Calculated properties

Calculations on Ca₂F₆Sr in I4/mmm, no. 139 with DFT-PBE yield a ΔEf of -3.91 eV atom⁻¹. With DFT-r2SCAN, we obtain for CoF₇RbSn in Cmcm, no. 63 a max. atomic spin moment ms of 2.760 μ_B. Calculations on HfNbTa2Mo4 in P4/mmm with DFT-PBEsol (remark: without LO-TO splitting) yield a highest optical phonon frequency at Γ of 240 cm⁻¹. With PET-OMat-S (machine-learned potential), we obtain for Ge₅Si₃Sn₂ in R3m, no. 160 (-1.5% isotropic strain within the (112̄0) plane) a strain energy Es of 4.465 meV per atom and a half-trace of the in-plane stress tensor (compression negative) of -1.948 GPa. With DFT-PBE, we obtain for Al₄AsP₃ in Amm2, no. 38 (-3.6% isotropic strain within the (001) plane) a lowest zone-centre optic mode frequency (negative when imaginary) of 76.75 cm⁻¹. Calculations on CaHfO₃ in Pm3̄m, no. 221 (in the CaTiO₃ lattice) with DFT-r2SCAN yield a mh* (harmonic average over directions) of 0.531 mₑ. With SevenNet-0 (machine-learned potential), we obtain for Al₂IrTi in I4/mmm, no. 139 (remark: doubtful) a ΔEf of -0.73 eV atom⁻¹. With r2SCAN+rVV10, we obtain for Si₅W₃Zr in Cm, no. 8 (remark: doubtful: it includes the strain energy of another functional's geometry) a ΔEf of -0.21 eV atom⁻¹. Calculations on Co₃NiSi₈ in C2/m, no. 12 (ε_[010] = +0.5%, uniaxial) with GFN1-xTB (tight binding) yield a strain energy Es of 0.135 meV per atom and a σ_uniaxial (tensile > 0) of 0.585 GPa. With PBEsol0, we obtain for cubic perovskite CdF₃Rb a computed energy gap of 5.29 eV. Calculations on IrNi3GeSi3 in Pm with PET-OMat-S (machine-learned potential) yield a bulk modulus B of 164 GPa. With PBE+D3(BJ), we obtain for PtS₂Se₂Ti in P3m1, no. 156 an average volume per atom of 20.0 A^3/atom.